{"formula": "gaseous RhHF2", "case": "name: difluorohydridorhodium", "xc": "B2GP-PLYP-D3(BJ)//ωB97X-D3(BJ)", "remark": "the singlet is spin-contaminated, so the true gap is probably about twice this", "Eel(S = 0) − Eel(S = 1) [eV]": 0.36}
{"formula": "adsorbate-free Cu(111)", "case": "C atom (bonded to 3 H and Al; one of 2 alike) of intact adsorbed AlMe2Cl, θ = 1.14 nm⁻²", "xc": "PBEsol ΔSCF on r2SCAN+rVV10 geometries", "remark": "its lab check passed, but had no case like this", "binding energy of the C 1s photoemission line (zero at the Fermi level, calibrated using one measured line) [eV]": 282.85}
{"formula": "gas-phase reaction Pd(iPrCp)2 → Pd(iPrCp) + iPrCp", "xc": "PBE0-D3(BJ)", "remark": "a ground state's spin is unsure", "d_min(Pd-C) to the leaving ligand in the reactant [Å]": 2.348, "maximum Pd–C bond distance to the dissociating ligand in the undissociated reactant [Å]": 2.377, "cumulative Wiberg-Mayer bond order of the leaving ligand to the remaining fragment": 0.89, "sum of Bader atomic charges over the leaving ligand in the reactant [e]": -0.25, "electronic dissociation energy to frozen fragments [kJ/mol]": 289}
{"formula": "ZrNiAl", "sg": "P-62m", "case": "r2SCAN structure", "xc": "r2SCAN + SOC", "Fermi velocity averaged over the Fermi surface [×10⁵ m/s]": 3.97}
{"formula": "Zn(C2H7O7P2)(H2O)4⁺ (aq)", "case": "octahedral, singlet, ligand bound by 2 phosphoryl O, protonated at alcohol O and phosphoryl O ×3; ligand, in any protonation state: 1-hydroxyethane-1,1-diphosphonate", "xc": "B3LYP-D4/C-PCM with 12 explicit outer waters", "average Zn–O bond distance for coordinated phosphoryl groups [Å]": 2.130, "d_avg(Zn–OH₂) [Å]": 2.145, "number of H-bonds donated by the solute to the outer waters": 10, "number of solute–outer water hydrogen bonds with the solute as acceptor": 6}
{"formula": "hydroxyl-terminated α-Al2O3(0001) at a bridging OH coverage of 15.3 nm⁻²", "case": "Si atom (in C3H9Si; bonded to 3 C, and to O of the surface) of the adsorbed product of the step O-H* + SiMe3Cl → O-SiMe3* + HCl, θ = 0.73 nm⁻²", "xc": "r2SCAN ΔSCF on r2SCAN+rVV10 geometries", "remark": "its lab check passed, but had no case like this; the product may have lower forms", "Si 2p3/2 XPS binding energy referred to the vacuum level of the surface before adsorption and calibrated to a single measured peak [eV]": 104.92}
{"formula": "[Ni(NH2OH)3(H2O)3]²⁺(aq)", "case": "octahedral, triplet, ligand bound by 3 amine N, protonated at O on N ×3; ligand, in any protonation state: hydroxylamine", "xc": "ωB97M-V/SMD//B3LYP-D4 with no outer waters", "Wiberg bond order between nickel and the ligand's amine nitrogen": 0.22, "Wiberg bond index (WBI) of the Ni–water bond": 0.15}
{"formula": "tantalum disilicide (TaSi2)", "sg": "#180", "case": "substitutional Ru on the Ta site at a stacking fault on the (0001) plane, R = 1/6[2-1-10]", "xc": "RPBE on r2SCAN geometries", "remark": "not checked against measurements", "segregation energy at the site closest to the fault plane (negative = bound) [eV]": 0.238, "E_seg at the most stable site near the fault, negative for binding [eV]": -0.202}
{"formula": "adsorbed CH3CHO on Mo(110)", "xc": "detailed balance with unit sticking on RPBE//rev-vdW-DF2", "remark": "the same calculation in rev-vdW-DF2 missed its lab check on binding energies", "log10(k_des/s⁻¹) at 200 °C": 6.1, "log10(k_des/s⁻¹) at 300 °C": 8.1, "log10(k_des/s⁻¹) at 400 °C": 9.5}
{"formula": "isolated neutral Ru–I atom pair", "case": "most stable electronic state found, E = 0 for the dissociated atoms", "xc": "scalar-relativistic Hartree-Fock", "remark": "not checked against measurements", "interaction energy ΔE_int at 1.4 Å [eV]": 53.17, "interaction energy ΔE_int at 1.5 Å [eV]": 34.93, "interaction energy ΔE_int at 1.6 Å [eV]": 22.71, "interaction energy ΔE_int at 1.8 Å [eV]": 9.068, "interaction energy ΔE_int at 2 Å [eV]": 2.826, "interaction energy ΔE_int at 2.2 Å [eV]": -0.030}
{"formula": "amorphous SiO2 with 4.1 OH per 100 Å² of surface", "case": "reaction benzotriazole → C6H4N3* + H* (by N-H scission, opening one of the surface's Si-O bonds), A = 1.45 nm² per cell", "xc": "rev-vdW-DF2//r2SCAN+rVV10", "remark": "r2SCAN+rVV10 missed its lab check on barriers; one patch of a glass that a learned potential made; the slab has a lower form", "ETS − EIS, with the adsorbed state as initial state (IS) [eV]": 1.81, "transition-state energy relative to the separated reactants [eV]": 0.42}
{"formula": "gaseous InMe2(GeH3)⁺", "case": "doublet, cation of: (germyl)dimethylindium", "xc": "ωB97X-D3(BJ)", "vibrational zero-point energy [eV]": 2.561}
{"formula": "gas-phase dissociative electron attachment e⁻ + SiEt2Cl2 → SiEtCl2⁻ + C2H5", "xc": "PBE0-D3(BJ)//ωB97X-D3(BJ)", "remark": "not checked against measurements", "thermochemical threshold at 0 K [eV]": 1.58}
{"formula": "substitutional Ru on Si sites at the (110) twin boundary of MnP-type NiSi", "case": "most stable solute configuration, Γ = 1/0.68 atoms/nm²", "xc": "DFT (r2SCAN)", "nearest Si neighbour distance from the Ru solute [Å]": 2.30, "nearest Ni neighbour distance from the Ru solute [Å]": 2.52, "net Bader charge of the Ru solute [e]": -0.53, "Voronoi atomic volume of segregated Ru [Å3]": 12.5}
{"formula": "Me-amd adsorbed on Al/Ni-terminated NiAl(110)", "case": "Me-amd: N,N'-dimethylacetamidinate", "xc": "rev-vdW-DF2", "shortest N–Al bond length between adsorbate and surface [Å]": 1.97, "length of the longest C-N bond within the adsorbed species [Å]": 1.47, "C–C bond length in the adsorbate [Å]": 1.51}
{"formula": "Zn and Hf co-doped wurtzite AlN (16.7% and 16.7% of cation sites, respectively)", "case": "fully relaxed, single Al32Zn8Hf8N48 SQS", "xc": "hybrid DFT (HSE06)", "clamped static relative permittivity perpendicular to the c axis": 9.35, "ε∥(0) for E ∥ c at fixed strain": 12.92}
{"formula": "Bi-doped monoclinic ZrO2 (P21/c) with Bi on 18.8% of cation sites and charge-compensating vacancies on 4.69% of O sites", "case": "fully relaxed, single Zr26Bi6O61 SQS", "xc": "r2SCAN+rVV10", "remark": "not checked against measurements; a more distorted form of the stress-free polar phase is lower", "ΔE relative to the polar Pca2_1 phase [meV per formula unit]": 16.2}
{"formula": "gas-phase reaction SnBr2 → SnBr + Br", "xc": "PBE0-D3(BJ)", "reactant Sn-Br distance to the leaving group [Å]": 2.515, "cumulative Wiberg-Mayer bond order of the leaving ligand to the remaining fragment": 1.02, "relaxed force constant of the bond that breaks [N/m]": 163, "sum of Bader atomic charges over the leaving ligand in the reactant [e]": -0.55, "electronic dissociation energy to frozen fragments [kJ/mol]": 355}
{"formula": "gas-phase reaction MgCpI → MgCp + I", "xc": "a collision-limit estimate on ωB97M-V//PBE0-D3(BJ)", "remark": "not checked against measurements", "log10 of the upper limit to the high-pressure-limit rate constant (s⁻¹) at 200 °C": -21.5, "log10 of the upper limit to the high-pressure-limit rate constant (s⁻¹) at 300 °C": -14.9, "log10 of the upper limit to the high-pressure-limit rate constant (s⁻¹) at 400 °C": -10.2}
{"formula": "the aqueous cleavage of the Si-H bond of SiH(SiH3)2-H (a cluster model of silicon) by OH⁻", "case": "6 further explicit waters, etchant at 1 mol/L, associative path", "xc": "ωB97M-V/SMD//B3LYP-D4", "remark": "this method missed its lab check", "ΔG(separated reactants → reactant complex) at 25 °C [kJ/mol]": 27.0, "Gibbs energy of activation Δ‡G for TS1 measured from the isolated reactants (formation of the Si-O bond, 25 °C) [kJ/mol]": 49.7, "Gibbs energy of the addition intermediate at 25 °C measured from the isolated reactants [kJ/mol]": 33.2, "Gibbs free energy of TS2 (Si–H bond cleavage with H transfer) relative to the separated reactants at 25 °C [kJ/mol]": 69.2, "ΔG of the product complex vs. separated reactants (25 °C) [kJ/mol]": -54.3}
{"formula": "CH3CCHC(ads) on CoSi(100) with Co/Si termination", "xc": "rev-vdW-DF2", "shortest C–Co bond length between adsorbate and surface [Å]": 1.93, "shortest C–Si bond length between adsorbate and surface [Å]": 1.90, "longest intra-adsorbate C-C bond length [Å]": 1.50, "C–H bond distance in the adsorbate [Å]": 1.10}
{"formula": "EI fragmentation pathway TeO + e⁻ → Te⁺ + O + 2e⁻ (gas phase)", "xc": "r2SCAN-D4//ωB97X-D3(BJ)", "remark": "not checked against measurements", "thermochemical threshold at 0 K [eV]": 12.99}
{"formula": "Si(111), with one OH on each top Si atom", "case": "reaction O-H* + MoO2Cl2 → O-MoO2Cl* + HCl (first ligand exchange), A = 1.15 nm² per surface cell", "xc": "transition-state theory on rev-vdW-DF2//r2SCAN+rVV10", "remark": "r2SCAN+rVV10 missed its lab check on barriers", "log10 of the rate in s⁻¹ per unoccupied site for gas-phase reactant at 1 Torr crossing the barrier at 100 °C": 1.4, "log10 of the rate in s⁻¹ per unoccupied site for gas-phase reactant at 1 Torr crossing the barrier at 200 °C": 1.1, "log10 of the rate in s⁻¹ per unoccupied site for gas-phase reactant at 1 Torr crossing the barrier at 300 °C": 0.9, "log10 of the rate in s⁻¹ per unoccupied site for gas-phase reactant at 1 Torr crossing the barrier at 400 °C": 0.8, "log10 of the rate coefficient in s⁻¹ for crossing the barrier out of the adsorbed state at 100 °C": 3.9, "log10 of the rate coefficient in s⁻¹ for crossing the barrier out of the adsorbed state at 200 °C": 5.9}
{"formula": "fivefold site of GaF3(01-12)", "case": "ligand transfer F* + HCl → Cl* + HF, which hands Cl to a top Ga atom (originally bonded to 5 F), surface area of 2.01 nm² per cell", "xc": "ωB97M-V//r2SCAN+rVV10", "remark": "r2SCAN+rVV10 missed its lab check on barriers; a higher saddle may lie on the way; no saddle was found; the ligand ends on another atom", "energy barrier from the start of the reaction path [eV]": 0.77}